We ran BEEF-vdW on substitutional In on the Sb site (In_Sb) in orthorhombic Au1 Sb1 [Pnma] (1 in every 16 substituted) and found that its density of states within about 0.4 eV of the Fermi level is 0.382 states/eV per atom.